1. tetragonal At2Cl2Cs2Sn [I4/mmm], (100) surface plane, 11.1-Å-thick slab: HSE mean nearest-neighbor separation 3.090 Å, height difference between the highest and lowest nuclei in the film 9.026 Å, shortest nearest-neighbor distance 2.578 Å
2. tetragonal Cl5FPb2 [I4mm]: MGGAC hole effective mass (harmonic mean over directions) 1.151 mₑ
3. orthorhombic Cu3O6V [Cmc21], (100) surface plane, 7.9-Å-thick slab: HSE calculated band gap E_g 2.17 eV
4. monoclinic Ca2S6Y3 [C2/m]: GGA-PBEsol (remark: doubtful) electronic DOS in a window of about ±0.4 eV centered on the Fermi energy 0.228 states/eV per atom